Crystal; Symmetry; Case; Functional; Work function φ [eV]
CoRh; P6̄m2; (112̄0) face, 4.0 Å thin film; DFT-PBE; 4.5